Calculated properties

monoclinic C9H4N3OSTl (P2_1/c) by r2SCAN+rVV10 shifted to the HSE06 gap → onset of direct absorption at 1 per μm 3.17 eV, calculated onset above band gap 0.29 eV, onset of direct absorption at 10 per μm 3.52 eV, direct absorption at 589 nm 0.00 per μm, efficiency of an ideal solar cell 0.5 μm thick by direct absorption 2.4 %
ZnAlPS (R3m) by r2SCAN shifted to the HSE06 gap → onset of direct absorption at 1 per μm 3.44 eV, calculated onset above band gap 0.44 eV, onset of direct absorption at 10 per μm 4.47 eV, direct absorption at 589 nm 0.00 per μm, efficiency of an ideal solar cell 0.5 μm thick by direct absorption 1.6 %
monoclinic RbBeBr3 (C2/m) by r2SCAN+rVV10 shifted to the HSE06 gap → onset of direct absorption at 1 per μm 6.12 eV, calculated onset above band gap 0.15 eV, onset of direct absorption at 10 per μm 6.82 eV, direct absorption at 589 nm 0.00 per μm, efficiency of an ideal solar cell 0.5 μm thick by direct absorption 0.0 %
monoclinic SrPb(CN2)Cl2 (Cm) by r2SCAN shifted to the HSE06 gap → onset of direct absorption at 1 per μm 4.12 eV, calculated onset above band gap 0.10 eV, onset of direct absorption at 10 per μm 4.79 eV, direct absorption at 589 nm 0.00 per μm, efficiency of an ideal solar cell 0.5 μm thick by direct absorption 0.0 %
triclinic Zr2Te4O11Cl2 (P-1) by r2SCAN+rVV10 shifted to the HSE06 gap → onset of direct absorption at 1 per μm 4.42 eV, calculated onset above band gap 0.23 eV, onset of direct absorption at 10 per μm 4.57 eV, direct absorption at 589 nm 0.00 per μm, efficiency of an ideal solar cell 0.5 μm thick by direct absorption 0.0 %
monoclinic C8H8Br2 (P2_1/c) by r2SCAN+rVV10 shifted to the HSE06 gap → onset of direct absorption at 1 per μm 4.63 eV, calculated onset above band gap 0.06 eV, onset of direct absorption at 10 per μm 4.93 eV, direct absorption at 589 nm 0.00 per μm, efficiency of an ideal solar cell 0.5 μm thick by direct absorption 0.0 %
monoclinic C12H7N2O7Pr (Cc) by r2SCAN+rVV10 shifted to the HSE06 gap (remark: 4f levels left out) → onset of direct absorption at 1 per μm 3.04 eV, calculated onset above band gap 0.00 eV, onset of direct absorption at 10 per μm 3.06 eV, direct absorption at 589 nm 0.00 per μm, efficiency of an ideal solar cell 0.5 μm thick by direct absorption 4.1 %
KNaMn2Cl6 (C2/c) by r2SCAN+U+rVV10 shifted to the HSE06 gap → onset of direct absorption at 1 per μm 5.64 eV, calculated onset above band gap 0.09 eV, onset of direct absorption at 10 per μm 6.10 eV, direct absorption at 589 nm 0.00 per μm, efficiency of an ideal solar cell 0.5 μm thick by direct absorption 0.0 %
Na3SF (Pnma) by r2SCAN shifted to the HSE06 gap → onset of direct absorption at 1 per μm 3.81 eV, calculated onset above band gap 0.16 eV, onset of direct absorption at 10 per μm 4.46 eV, direct absorption at 589 nm 0.00 per μm, efficiency of an ideal solar cell 0.5 μm thick by direct absorption 0.3 %
trigonal KYF4 (P3_1) by r2SCAN shifted to the HSE06 gap → onset of direct absorption at 1 per μm 9.32 eV, calculated onset above band gap 0.16 eV, onset of direct absorption at 10 per μm 10.16 eV, direct absorption at 589 nm 0.00 per μm, efficiency of an ideal solar cell 0.5 μm thick by direct absorption 0.0 %
monoclinic K2SnF8 (C2/m) by r2SCAN shifted to the HSE06 gap → onset of direct absorption at 1 per μm 6.19 eV, calculated onset above band gap 0.04 eV, onset of direct absorption at 10 per μm 6.23 eV, direct absorption at 589 nm 0.00 per μm, efficiency of an ideal solar cell 0.5 μm thick by direct absorption 0.0 %
triclinic C17H16N2 (P-1) by r2SCAN+rVV10 shifted to the HSE06 gap → onset of direct absorption at 1 per μm 3.65 eV, calculated onset above band gap 0.06 eV, onset of direct absorption at 10 per μm 3.84 eV, direct absorption at 589 nm 0.00 per μm, efficiency of an ideal solar cell 0.5 μm thick by direct absorption 0.7 %
triclinic C18H16CuNa2O16 (P-1) by r2SCAN+rVV10 shifted to the HSE06 gap → onset of direct absorption at 1 per μm 3.81 eV, calculated onset above band gap 0.18 eV, onset of direct absorption at 10 per μm 4.74 eV, direct absorption at 589 nm 0.00 per μm, efficiency of an ideal solar cell 0.5 μm thick by direct absorption 0.2 %
monoclinic Gd3Si2S8Br (C2/c) by r2SCAN shifted to the HSE06 gap → onset of direct absorption at 1 per μm 3.55 eV, calculated onset above band gap 0.07 eV, onset of direct absorption at 10 per μm 3.85 eV, direct absorption at 589 nm 0.00 per μm, efficiency of an ideal solar cell 0.5 μm thick by direct absorption 1.1 %
tetragonal NiAs2O4 (P4_2/mbc) by r2SCAN+U shifted to the HSE06 gap → onset of direct absorption at 1 per μm 4.40 eV, calculated onset above band gap 0.43 eV, onset of direct absorption at 10 per μm 4.76 eV, direct absorption at 589 nm 0.00 per μm, efficiency of an ideal solar cell 0.5 μm thick by direct absorption 0.0 %
monoclinic AmTi2O6 (C2/m) by r2SCAN shifted to the HSE06 gap → onset of direct absorption at 1 per μm 3.12 eV, calculated onset above band gap 0.43 eV, onset of direct absorption at 10 per μm 4.13 eV, direct absorption at 589 nm 0.00 per μm, efficiency of an ideal solar cell 0.5 μm thick by direct absorption 3.9 %